TaNiSn (space group F-43m) was studied in PBE, where its magnetic moment equals 0.00 μ_B/atom.
tetragonal LiIrGe (space group P4/nmm) was studied in PBEsol, where its magnetic moment equals 0.00 μ_B/atom.
Within PBE, cubic NaSrBi (space group F4̄3m) is found to have a density ρ of 4.47 g cm⁻³, a formation energy with respect to competing phases of 54 meV per atom and an atomization energy per atom of 2.43 eV/atom.
orthorhombic LuScB₈ (space group Cmmm) was studied in r2SCAN, where its density ρ equals 5.32 g cm⁻³, its formation energy with respect to competing phases equals 15 meV per atom, its atomization energy per atom equals 6.35 eV/atom and its DOS at the Fermi level equals 0.11 per eV per atom.
MnFeScO4 (space group Imma) was studied in HSE06, where its calculated energy gap equals 2.21 eV.
Within PBE, tetragonal KVN₂ (space group I4̄2d) is found to have a formation enthalpy of -0.76 eV/atom.
cubic RbRaTeI (space group F4̄3m) was studied in r2SCAN, where its density ρ equals 4.65 g cm⁻³, its formation energy with respect to competing phases equals 81 meV per atom and its atomization energy per atom equals 3.22 eV/atom.
monoclinic Cs₂AgBSe₄ (space group Pc) was studied in r²SCAN+rVV10, where its magnetic moment equals 0.00 μ_B/atom.
Within r²SCAN+U, LiMnO(SO4) (space group P-1) is found to have a calculated energy gap of 1.23 eV.
Within r²SCAN+rVV10, monoclinic CsHgSbSe₃ (space group P2₁/c) is found to have a V/N of 32.6 Å^3/atom.
Within PBE, rhombohedral Cs₂Sn₂O₃ (space group R3̄m) is found to have a magnetic moment of 0.00 μ_B/atom.
Within PBEsol, orthorhombic RbSCN (space group Pmc2₁) is found to have a V/N of 23.1 Å^3/atom.
Within r²SCAN, harmonic, cubic Li₂NiH₆ (space group Fm3̄m) is found to have a lowest Γ-point optical phonon frequency (r2SCAN, negative if imaginary) of 214 cm^-1, a highest zone-centre mode frequency from r²SCAN, neglecting LO–TO splitting of 2063 cm^-1, a min. cell-doubling phonon freq. (r2SCAN, imaginary as negative) of 103 cm^-1, a max. imag. phonon freq. (r2SCAN, listed as negative, 0 if none) of 0 cm^-1, an upper limit of the r2SCAN phonon spectrum of 2077 cm^-1 and an average phonon frequency ⟨ω⟩ calculated with r2SCAN of 824 cm^-1.
hexagonal Be₅NiN₃ (space group P6̄m2) was studied in r2SCAN, where its magnetic moment equals 0.00 μ_B/atom.
tetragonal Cs₂NiF₅ (space group P4/mmm) was studied in r²SCAN+U, where its calculated smallest direct gap equals 1.83 eV.
Within r2SCAN, BAs (space group R3m) is found to have a formation enthalpy of -0.10 eV/atom.